When BeBr2Cl2Cu2 (space group #42) is calculated with LDA (remark: doubtful: it includes the strain energy of another functional's geometry), the alloy formation enthalpy from the I-42m parent compounds BeCu2Cl4 and BeCu2Br4 is 2.468 meV per atom.